TiHfF6 (space group Fm-3m), sulfur atom occupying a fluorine lattice site, 1 in 24
functional: HISS
total magnetization of the cell: 7 Bohr magnetons
max. atomic spin moment ms: 1.523 Bohr magnetons

Mn5Si3 (space group P63/mcm), copper atom occupying a manganese lattice site (15-fold site), 1 in 20
functional: r²SCAN
remark: doubtful: the cells may be in different spin or electronic states, so their differences needn't come from the stated change
total magnetization of the cell: 46.12 Bohr magnetons

BaMnS2O8 (space group P321), neutral Mn-on-S antisite, 36-atom cell
functional: r²SCAN
total magnetization of the cell: 16 Bohr magnetons
max. atomic spin moment ms: 4.112 Bohr magnetons

V2MgO4 (space group I41/amd), ruthenium atom occupying a vanadium lattice site, 1 in 8
functional: r²SCAN
remark: doubtful: the smearing may have much effect on the result
total magnetization of the cell: 1.116 Bohr magnetons

RuFrF6 (space group R-3m), neutral copper interstitial defect, 24-atom cell
functional: PBEsol
total magnetization of the cell: 8 Bohr magnetons
max. atomic spin moment ms: 1.681 Bohr magnetons

Co3Ir3Ru (space group P63/m), neutral iridium vacancy, 28-atom cell
functional: HISS
remark: doubtful
total magnetization of the cell: 41.5 Bohr magnetons

Al4AsSb3 (space group P3m1), neutral Sb vacancy (site 2 of 3), 72-atom cell
functional: PBEsol+D3(BJ)
remark: doubtful: the moment doesn't fit the electron count, so bands are partly filled on this k-mesh
total magnetization of the cell: 0.624 Bohr magnetons
max. atomic spin moment ms: 0.098 Bohr magnetons

Pd3Co11 (space group P3m1), nickel atom occupying a palladium lattice site (site 3 of 3), 11.1% Ni
functional: r²SCAN
remark: doubtful: differences from other cells or methods may come from unequal k-meshes, smearings or other settings
total magnetization of the cell: 62.48 Bohr magnetons

HfMnAs2O8 (space group I-4m2), neutral oxygen vacancy (2-fold site), 36-atom cell
functional: r2SCAN+rVV10
remark: not the ground state
total magnetization of the cell: 15 Bohr magnetons
max. atomic spin moment ms: 4.415 Bohr magnetons

barium hexafluorosilicate (BaSiF6) (space group Fm-3m), neutral fluorine vacancy, 32-atom cell
functional: r²SCAN
total magnetization of the cell: 1 Bohr magnetons
max. atomic spin moment ms: 0.115 Bohr magnetons

chalcopyrite CdSiAs2 (space group I-42d), Fe substituting for Cd, 1 in 8
functional: PBEsol
total magnetization of the cell: 3.956 Bohr magnetons
max. atomic spin moment ms: 3.012 Bohr magnetons

Cs4SrSn3Se9 (space group R3), neutral Cs vacancy (8-fold site), 34-atom cell
functional: r²SCAN
total magnetization of the cell: 1 Bohr magnetons
max. atomic spin moment ms: 0.173 Bohr magnetons

SC16 GaAs (space group Pa-3), Ge substituting for Ga, 6.25% Ge
functional: r2SCANh
remark: doubtful: a hybrid seldom loses a moment, so this one has probably kept a false state from its start
total magnetization of the cell: 0.000 Bohr magnetons
max. atomic spin moment ms: 0.000 Bohr magnetons

ScY3O6 (space group R-3), manganese atom occupying an yttrium lattice site, 16.7% Mn
functional: r2SCAN+rVV10
total magnetization of the cell: 4 Bohr magnetons
max. atomic spin moment ms: 3.464 Bohr magnetons

barium disilicide (BaSi2) (space group Pnma), bromine atom occupying a silicon lattice site (site 1 of 3), 1 in 16
functional: LDA
remark: doubtful
total magnetization of the cell: 0.302 Bohr magnetons
max. atomic spin moment ms: 0.021 Bohr magnetons

U2SiGeO7N (space group C2), middle pair
functional: PBEsol
total magnetization of the cell: 6 Bohr magnetons
max. atomic spin moment ms: 1.429 Bohr magnetons
pair binding energy (negative = bound): 0.161 eV

tetragonal tungsten trioxide (space group P4/ncc), rhodium atom occupying a tungsten lattice site, 1 in 8
functional: r²SCAN
remark: doubtful: the moment doesn't fit the electron count, so bands are partly filled on this k-mesh
total magnetization of the cell: 2.852 Bohr magnetons
max. atomic spin moment ms: 0.986 Bohr magnetons

LiLa2FeO6 (space group R-3), V substituting for Fe, 1 in 4
functional: r²SCAN
remark: not the ground state
total magnetization of the cell: 9 Bohr magnetons
max. atomic spin moment ms: 2.464 Bohr magnetons

BaH5O3Br (space group P4/nmm), nitrogen atom occupying an oxygen lattice site (1-fold site), 1 in 12
functional: rVV10
total magnetization of the cell: 1 Bohr magnetons

6H-FeBaO3, cadmium atom occupying an iron lattice site (site 2 of 2), 1 in 6
functional: sX-LDA
total magnetization of the cell: 18 Bohr magnetons
max. atomic spin moment ms: 4.493 Bohr magnetons

BiTlNa2I6 (space group R3), neutral sodium vacancy (site 1 of 2), 30-atom cell
functional: r²SCAN
remark: doubtful: the moment doesn't fit the electron count, so bands are partly filled on this k-mesh
total magnetization of the cell: 0.778 Bohr magnetons
max. atomic spin moment ms: 0.151 Bohr magnetons

GaLiK2As2 (space group Cmce), zinc atom occupying a gallium lattice site, 1 in 4
functional: r2SCAN+rVV10
remark: doubtful
total magnetization of the cell: 0.500 Bohr magnetons
max. atomic spin moment ms: 0.045 Bohr magnetons

VGa3O7 (space group R3m), germanium atom occupying a gallium lattice site, 1 in 9
functional: r²SCAN
total magnetization of the cell: 1 Bohr magnetons

wurtzite InN (space group P63mc), Mn substituting for In, 6.25% Mn
functional: PBEsol
total magnetization of the cell: 3.926 Bohr magnetons
max. atomic spin moment ms: 2.963 Bohr magnetons